Calculated properties

Q: What does r²SCAN+rVV10 give for GdZnON (space group No. 166)?
A: The net magnetic moment is 0.00 μB/atom.

Task: estimate the r²SCAN+rVV10 result for Cs3Au3As2 (space group No. 186).
Answer: net magnetic moment 0.00 μB/atom

Task: estimate the r2SCAN meta-GGA result for ThUOs6B2 (space group No. 225).
Answer: net magnetic moment 0.06 μB/atom

Task: estimate the r²SCAN+U result for RaLaCoMnO6 (space group No. 2).
Answer: net magnetic moment 0.00 μB/atom

Q: What does r²SCAN+rVV10 give for copper(II) fluoride (space group No. 59) (remark: the magnetic order is undecided)?
A: The net magnetic moment is 0.33 μB/atom.

Q: What does r2SCAN meta-GGA give for Ac2AgIn (space group No. 123)?
A: The net magnetic moment is 0.00 μB/atom.

Q: What does DFT (PBE) give for Li2AgAl (space group No. 216)?
A: The net magnetic moment is 0.00 μB/atom.

Task: estimate the r²SCAN+rVV10 result for La2GeI2 (space group No. 115).
Answer: net magnetic moment 0.00 μB/atom

Task: estimate the r²SCAN+rVV10 result for KCrSCl2 (space group No. 123).
Answer: net magnetic moment 0.60 μB/atom

Q: What does r2SCAN meta-GGA give for α-molybdenum trioxide (space group No. 62)?
A: The net magnetic moment is 0.00 μB/atom.

Q: What does r2SCAN meta-GGA give for Mo3Si2O13 (space group No. 1)?
A: The net magnetic moment is 0.00 μB/atom.

Task: estimate the DFT (PBE) result for magnesium ditelluride (space group No. 58).
Answer: net magnetic moment 0.00 μB/atom

Task: estimate the r²SCAN+rVV10 result for AgCuGeTe3 (space group Cc).
Answer: net magnetic moment 0.00 μB/atom

Task: estimate the r2SCAN meta-GGA result for TiOsP (space group No. 46).
Answer: net magnetic moment 0.00 μB/atom

Task: estimate the r²SCAN+rVV10 result for Rb2RaMgBr6 (space group No. 225).
Answer: net magnetic moment 0.00 μB/atom

Q: What does r2SCAN meta-GGA give for KTlSe2 (space group No. 166)?
A: The net magnetic moment is 0.00 μB/atom.

Q: What does DFT (PBE) give for phosphorus (space group No. 220)?
A: The net magnetic moment is 0.00 μB/atom.

Task: estimate the r²SCAN+rVV10 result for MnOF (space group No. 31).
Answer: net magnetic moment 0.00 μB/atom

Task: estimate the r²SCAN+rVV10 result for LiAgPdI6 (space group No. 15).
Answer: net magnetic moment 0.00 μB/atom

Q: What does r²SCAN+rVV10 give for Na2PdO2 (space group No. 12)?
A: The net magnetic moment is 0.00 μB/atom.

Task: estimate the r²SCAN+U result for FeReF6 (space group No. 2).
Answer: net magnetic moment 0.12 μB/atom

Q: What does DFT (PBE) give for Ca2BN2(N3) (space group No. 166)?
A: The net magnetic moment is 0.00 μB/atom.

Task: estimate the r²SCAN+rVV10 result for BAsTe3 (space group Pc).
Answer: net magnetic moment 0.00 μB/atom

Q: What does DFT (PBE) give for zircon-type dysprosium vanadate (remark: 4f moments left out)?
A: The net magnetic moment is 0.00 μB/atom.

Q: What does r²SCANh give for arsenic dioxide (space group No. 15)?
A: The net magnetic moment is 0.00 μB/atom.

Task: estimate the r2SCAN meta-GGA result for BeSiO3 (space group Ibam).
Answer: net magnetic moment 0.00 μB/atom

Task: estimate the DFT (PBE) result for CuAl2-type Ta2Ni.
Answer: net magnetic moment 0.00 μB/atom

Q: What does r²SCAN+D4 give for zirconium trichloride (space group No. 176)?
A: The net magnetic moment is 0.00 μB/atom.

Task: estimate the optB86b-vdW result for Na2ErInTe4 (space group No. 166) (remark: 4f moments left out).
Answer: net magnetic moment 0.00 μB/atom

Q: What does r²SCAN+rVV10 give for boron monoselenide (space group No. 166)?
A: The net magnetic moment is 0.00 μB/atom.

Q: What does r²SCAN+U give for CaVF6 (space group No. 225) (remark: the magnetic order is undecided)?
A: The net magnetic moment is 0.12 μB/atom.

Task: estimate the r²SCAN+rVV10 result for CsMgPdF5 (space group Pnma).
Answer: net magnetic moment 0.00 μB/atom